Simulation summary

a collision-limit estimate on ωB97M(2)//PBE0-D3(BJ) gives the gas-phase reaction Ru(tfac)2 → Ru(tfac) + tfac (tfac: trifluoroacetylacetonato) (remark: not checked against measurements; a ground state's spin is unsure) a log₁₀ of the upper-bound high-pressure-limit rate coefficient in s⁻¹ at 200 °C of -28.4, a log₁₀ of the upper-bound high-pressure-limit rate coefficient in s⁻¹ at 300 °C of -19.7 and a log₁₀ of the upper-bound high-pressure-limit rate coefficient in s⁻¹ at 400 °C of -13.5.
a collision-limit estimate on r2SCAN-D4//PBE0-D3(BJ) gives the gas-phase reaction [Ge(OiPr)2]2 → 2 Ge(OiPr)2 (remark: not checked against measurements) a log₁₀ of the upper-bound high-pressure-limit rate coefficient in s⁻¹ at 200 °C of 10.2 and a log₁₀ of the upper-bound high-pressure-limit rate coefficient in s⁻¹ at 300 °C of 12.1.
a collision-limit estimate on r2SCAN-D4//PBE0-D3(BJ) predicts that the gas-phase reaction S(OtBu)2 → S(OtBu) + OtBu (remark: not checked against measurements) has a log₁₀ of the upper-bound high-pressure-limit rate coefficient in s⁻¹ at 200 °C of -7.1, a log₁₀ of the upper-bound high-pressure-limit rate coefficient in s⁻¹ at 300 °C of -2.2 and a log₁₀ of the upper-bound high-pressure-limit rate coefficient in s⁻¹ at 400 °C of 1.2.
a collision-limit estimate on r2SCAN-D4//PBE0-D3(BJ) gives the gas-phase reaction In(nBu)Cl2 → InCl2 + nBu (remark: not checked against measurements) a log₁₀ of the upper-bound high-pressure-limit rate coefficient in s⁻¹ at 200 °C of -5.2, a log₁₀ of the upper-bound high-pressure-limit rate coefficient in s⁻¹ at 300 °C of -0.8 and a log₁₀ of the upper-bound high-pressure-limit rate coefficient in s⁻¹ at 400 °C of 2.3.